Formula	Symmetry	System	Method	avg. NN distance r_NN [Å]	Shortest bond length from Ag to its first coordination sphere [Å]	Maximum distance from Ag to its first-shell neighbors [Å]
tetragonal AgSc4AlSe8	P-42m, no. 111	ε = +2.4% along [100], all other strain components zero	HSE06	2.495	2.689	2.689